{"compound": "trigonal Zr2PdAu3Al2", "space_group": "P3m1", "method": "r²SCAN", "wavelength of the reflectance dip [nm]": 720, "reflectance at the dip minimum [%]": 43}
{"compound": "tetragonal Cu3Al", "space_group": "P4/mmm", "method": "r²SCAN", "wavelength of the reflectance dip [nm]": 460, "reflectance at the dip minimum [%]": 42}
{"compound": "Sr2FeMoO6", "space_group": "C2/m", "method": "r2SCAN+U", "wavelength of the reflectance dip [nm]": 700, "reflectance at the dip minimum [%]": 8}
{"compound": "tetragonal SnP", "method": "r²SCAN", "wavelength of the reflectance dip [nm]": 700, "reflectance at the dip minimum [%]": 32}
{"compound": "tetragonal TiVPd", "space_group": "P4/nmm", "method": "r²SCAN", "wavelength of the reflectance dip [nm]": 450, "reflectance at the dip minimum [%]": 53}
{"compound": "tetragonal ThRh2Si2", "space_group": "I4/mmm", "method": "r²SCAN", "wavelength of the reflectance dip [nm]": 480, "reflectance at the dip minimum [%]": 42}
{"compound": "tetragonal Hf2MoGa", "space_group": "P4/mmm", "method": "r²SCAN", "wavelength of the reflectance dip [nm]": 620, "reflectance at the dip minimum [%]": 47}
{"compound": "tetragonal Sr2Pt4As2P", "space_group": "I-4m2", "method": "r²SCAN", "wavelength of the reflectance dip [nm]": 520, "reflectance at the dip minimum [%]": 37}